DFT results

r2SCAN predicts that schafarzikite-type zinc antimonite has a shear modulus of 18 GPa and an E-modulus of 49 GPa.
r2SCAN+rVV10 gives Cu$_2$Sr$_4$O$_7$ (space group P2$_1$/c) a bulk modulus K of 110 GPa.
strained cells' stresses (r2SCAN+rVV10) predicts that AgGa5Te8 (space group P-42m) has a longitudinal elastic constant c$_l$ (input to AMSET) of 60 GPa.
r2SCAN gives Gd2BiO2 (space group I4/mmm) a shear modulus of 36 GPa and an E-modulus of 92 GPa.